PBE gives Cu4Be3B3S10 (C2) a bulk modulus of 99 GPa.
r²SCAN predicts that RbOH·H2O (Cmc21) has a bulk modulus of 25 GPa.
r²SCAN predicts that Lu3RhPt2Sn3 (P-62m) has a bulk modulus of 125 GPa.
r²SCAN predicts that Sc2FeSi2 (Immm) has a bulk modulus of 111 GPa.
r2SCAN+U gives CsYNiF6 (F-43m) a bulk modulus of 79 GPa.
r2SCAN+rVV10 gives KAgSe (P4/nmm) a bulk modulus of 34 GPa.
r²SCAN gives thorium disilicide (ThSi2) (P6/mmm) a bulk modulus of 114 GPa.
r²SCAN gives Ba2PBr (R-3m) a bulk modulus of 29 GPa.
r²SCAN gives Lu3Mg3Ga2B (P-62m) (no spin) a bulk modulus of 75 GPa.
r²SCAN gives TlTaS3 (Pnma) a bulk modulus of 34 GPa.
r²SCAN gives Gd2Bi (P4/nmm) a bulk modulus of 55 GPa.
r2SCAN+rVV10 gives Cu3TeS3Br (R3m) a bulk modulus of 62 GPa.